Computed values

germanium (space group Fd-3m), ordered alloy with carbon at a site fraction x = 1/16 on the germanium sublattice, Ge15C (F-43m), uncharged cell, pure shear stress on (111) along [11-2], other stresses zero | r2SCAN | Ge–Ge distance for the most elongated Ge–Ge neighbor pair under 17.5% shear strain 2.560 Å | Ge–Ge distance for the most elongated Ge–Ge neighbor pair under 21% shear strain 2.586 Å | Ge–Ge distance for the most elongated Ge–Ge neighbor pair under 24.5% shear strain 2.616 Å | Ge–Ge distance for the most elongated Ge–Ge neighbor pair under 28% shear strain 2.647 Å | Ge–Ge distance for the most elongated Ge–Ge neighbor pair under 31.5% shear strain 2.687 Å | Ge–Ge distance for the most elongated Ge–Ge neighbor pair under 35% shear strain 2.719 Å